{"formula": "unsupported 6-cation-layer ZrO2 (001) slab cleaved from the tetragonal P42/nmc phase", "case": "(a, b, c) = (3.6, 3.6, 5.2) Å for indexing, 2:1 F-for-O exchange on both faces, 1 O replaced per face per 26 Å² cell", "xc": "r2SCAN+rVV10", "remark": "not checked against measurements; the film left that phase as it relaxed, and what it became depends on the search", "cation-plane spacing d(1–2), numbered from the outermost plane, mean of top and bottom [Å]": 2.644, "cation-plane spacing d(2–3), numbered from the outermost plane, mean of top and bottom [Å]": 2.640, "cation-plane spacing d(3–4), numbered from the outermost plane, mean of top and bottom [Å]": 2.638}